Calculated properties

r2SCAN gives monoclinic NiCoLa4 [P21/m] an unscreened free-electron (Drude) plasma energy of 2.19 eV, a smallest principal Drude plasma energy ħω_p of 1.40 eV, an energy of the lowest plasmon mode of 10.82 eV, a negative of the ratio of the real to the imaginary part of the permittivity at 633 nm of 0.20, a solar absorptance of an opaque sample of 39 % and a luminous transmittance T_lum for a 10 nm thin film of 22 %.
r2SCAN predicts that CaIr2Al10 [Cmcm] has an unscreened free-electron (Drude) plasma energy of 2.62 eV, a smallest principal Drude plasma energy ħω_p of 2.41 eV, an energy of the lowest plasmon mode of 17.09 eV, a solar absorptance of an opaque sample of 40 %, a luminous transmittance T_lum for a 10 nm thin film of 12 % and a width of the energy range where the principal components of Re ε differ in sign of 0.00 eV.
r2SCAN predicts that cubic Pt4CaSr [F-43m] has an unscreened free-electron (Drude) plasma energy of 4.69 eV, an energy of the lowest plasmon mode of 5.58 eV, a negative of the ratio of the real to the imaginary part of the permittivity at 633 nm of 0.44, a solar absorptance of an opaque sample of 38 %, a luminous transmittance T_lum for a 10 nm thin film of 28 % and an interband ε_2 averaged over 800–2500 nm of 30.
r2SCAN predicts that trigonal Ga4La3Si6 [P-3m1] has an unscreened free-electron (Drude) plasma energy of 3.68 eV, a smallest principal Drude plasma energy ħω_p of 1.47 eV, an energy of the lowest plasmon mode of 14.28 eV, a solar absorptance of an opaque sample of 45 %, a luminous transmittance T_lum for a 10 nm thin film of 25 % and a width of the energy range where the principal components of Re ε differ in sign of 0.00 eV.